When Ir on Ge's site in diamond-cubic Ge (Fd-3m) (net spin 1 μB at charge 0 and 0 μB at charge -1) is calculated with DFT (r2SCAN) (remark: the spin is unsure; one charge would lose its carrier to a band), the mass-weighted displacement ΔQ between the charge states (0/-1) is 5.76 amu^½ Å and the largest displacement of an atom between the charge states (0/-1) is 0.22 Å.
We ran DD-r2SCAN on hafnium-site arsenic in monoclinic hafnium oxide (#14) (net spin 0 μB at charge -3 and 1 μB at charge -4) (remark: one charge is never the lowest (negative U); the same atoms are lower as another defect; it has rearranged away from the named sites) and found that its mass-weighted displacement ΔQ between the charge states (-3/-4) is 11.95 amu^½ Å and its largest displacement of an atom between the charge states (-3/-4) is 1.32 Å.
When a gallium monovacancy in β-gallium oxide (on the Ga site with 4 O neighbours at a mean 1.84 Å, net spin 1 μB at charge 0 and 2 μB at charge -1, in a metastable form at charge 0) is calculated with HISS (remark: one charge is never the lowest (negative U); may be a broken-symmetry spin state), the mass-weighted displacement ΔQ between the charge states (0/-1) is 2.83 amu^½ Å and the largest displacement of an atom between the charge states (0/-1) is 0.24 Å.
When interstitial O near the interface of amorphous Al2O3 on amorphous InGaZn4O7 (5.4 Å into the amorphous Al2O3 from interface 2, bonded to 1 O at charge +2, bonded to 4 Al at charge -2) is calculated with hybrid DFT (HSE06) (remark: one site in one model; a metastable level; the glass itself may hold the carrier; the defect moves or rebonds away from this site; this method missed its lab check; includes rebonding), the mass-weighted displacement ΔQ between the charge states (+1/0) is 16.9 amu^½ Å.
We ran HISS on interstitial N in 4H-SiC (P63mc) (net spin 1 μB at charge 0 and 0 μB at charge -1, in a metastable form at charge 0) and found that its mass-weighted displacement ΔQ between the charge states (0/-1) is 4.72 amu^½ Å and its largest displacement of an atom between the charge states (0/-1) is 0.64 Å.
When an oxygen monovacancy in hafnium silicate (HfSiO4) (#141) (net spin 0 μB at charge -2 and 1 μB at charge -3) is calculated with DFT (r2SCAN) (remark: the spin is unsure; a lower electronic state was found), the mass-weighted displacement ΔQ between the charge states (-2/-3) is 1.80 amu^½ Å and the largest displacement of an atom between the charge states (-2/-3) is 0.11 Å.
We ran DFT (r2SCAN) on silicon-site niobium in zincblende Si0.5Ge0.5 (#216) (an ordered alloy, net spin 1 μB at charge 0 and 2 μB at charge -1) and found that its mass-weighted displacement ΔQ between the charge states (0/-1) is 0.79 amu^½ Å and its largest displacement of an atom between the charge states (0/-1) is 0.02 Å.
We ran DD-r2SCAN on interstitial Si in alpha-quartz SiO2 (P3221) (net spin 0 μB at charge +4 and 1 μB at charge +3, in a metastable form at charge +4) (remark: one charge is never the lowest (negative U); an unsure charge correction) and found that its mass-weighted displacement ΔQ between the charge states (+4/+3) is 9.60 amu^½ Å and its largest displacement of an atom between the charge states (+4/+3) is 0.74 Å.
We ran DD-r2SCAN on nitrogen-site fluorine in gallium nitride (GaN) (net spin 1 μB at charge +1 and 0 μB at charge 0) (remark: one charge is never the lowest (negative U)) and found that its mass-weighted displacement ΔQ between the charge states (+1/0) is 5.19 amu^½ Å and its largest displacement of an atom between the charge states (+1/0) is 0.47 Å.
We ran hybrid DFT (HSE06) on Ta on Si's site in beta-Si3N4 (P63/m) (net spin 1 μB at charge 0 and 0 μB at charge -1) (remark: the spin is unsure) and found that its mass-weighted displacement ΔQ between the charge states (0/-1) is 2.38 amu^½ Å and its largest displacement of an atom between the charge states (0/-1) is 0.17 Å.
When aluminum-site hafnium in alpha-alumina (net spin 0 μB at charge -1 and 1 μB at charge -2) is calculated with DFT (r2SCAN) (remark: one charge would lose its carrier to a band), the mass-weighted displacement ΔQ between the charge states (-1/-2) is 2.48 amu^½ Å and the largest displacement of an atom between the charge states (-1/-2) is 0.21 Å.
When a silicon monovacancy in disilicon dinitride oxide (Si2N2O) (#36) (net spin 1 μB at charge -1 and 0 μB at charge -2, in a metastable form at charge -1) is calculated with DFT (r2SCAN) (remark: one charge is never the lowest (negative U)), the mass-weighted displacement ΔQ between the charge states (-1/-2) is 1.36 amu^½ Å and the largest displacement of an atom between the charge states (-1/-2) is 0.11 Å.